Y4ScAl5 (space group P4/mmm); r2SCAN meta-GGA; density of states within about 0.2 eV of the Fermi energy: 0.369 states/eV per atom